Calculated properties

Compound	Space group	System	Theory	Remark	Result
non-crystalline Si3N4 with 4.3 surface NH2 and 4.3 surface NH per square nanometer	-	bis(ethylbenzene)molybdenum adsorbed, lateral cell area: 1.16 nm²	HSE06-D3(BJ)//r2SCAN+rVV10	not checked against measurements; a structure isn't fully relaxed; crowded by its periodic images; one patch of a glass that a learned potential made; the slab has a lower form	molecular adsorption energy (negative if bound) -1.17 eV
Zr5NiSb3	P63/mcm	r2SCAN structure	r2SCAN + spin-orbit coupling + Boltzmann transport with a constant mean free path	not checked against measurements	transverse orbital magnetoresistance Δρ/ρ (averaged over three axes, with field times mean free path at 100 T nm) 3.3 %; transverse orbital magnetoresistance Δρ/ρ (averaged over three axes, with field times mean free path at 1000 T nm) 88 %; longitudinal orbital magnetoresistance Δρ/ρ (averaged over three axes, with field times mean free path at 100 T nm) 1.5 %; longitudinal orbital magnetoresistance Δρ/ρ (averaged over three axes, with field times mean free path at 1000 T nm) 22 %
dehydrated amorphous SiO2 with strained, exposed Si sites and 1.4 free OH/nm²	-	S atom (bonded to H and C, and to Si of the surface) of intact adsorbed BuSH, surface concentration Γ = 0.69 nm⁻²	r2SCAN+rVV10	one small patch, and a learned potential made the glass; the surface is metastable, as it has a lower form	bond length S-H 1.34 Å; bond length S-C 1.83 Å; bond length S-Si (to the surface) 2.34 Å; height above the adsorbate-free surface's top heavy atom 0.7 Å
freestanding (011)-oriented monoclinic HfO2 (P21/c) thin film with a thickness of 10 cation layers	-	pristine surface	one-shot HSE06 on r2SCAN+rVV10 orbitals and geometries	not checked against measurements; the k-mesh can miss a band edge	ionisation energy (mean of both faces) 7.10 eV; electron affinity (mean of both faces) 1.60 eV; computed band gap (counting any surface states) 5.50 eV
bare Ru(0001) surface	-	(benzene)(1,3-cyclohexadiene)ruthenium adsorbed on a full inhibitor layer of acetylacetone (enol) (bound by Hacac → C5H7O2* + ½ H2; 2.5 per nm²), less one molecule per cell,, lateral cell area: 1.57 nm²	optB88-vdW//r2SCAN+rVV10	not checked against measurements	molecular adsorption energy (negative if bound) -0.99 eV
diamond (C)	-	point defect As_{C}, M_tot = 0 μ_B at q = +1, M_tot = 1 μ_B at q = 0	r2SCAN	depends on the cell's size	mass-weighted displacement ΔQ between the charge states (+1/0) 0.37 amu^½ Å; largest displacement of an atom between the charge states (+1/0) 0.04 Å
Cr(PF3) → Cr + PF3 (gas phase)	-	-	B2GP-PLYP-D3(BJ)//ωB97X-D3(BJ)	not checked against measurements	bond dissociation energy at 0 K 0.08 eV
substitutional Hf at the Ru site 4.3 Å below the Al-terminated RuAl(100) surface	-	-	BEEF-vdW on rescaled rev-vdW-DF2 geometries	the same calculation in rev-vdW-DF2 missed its lab check on pure metals	substitution energy (Hf taken from solid Hf, Ru returned to solid Ru) 0.18 eV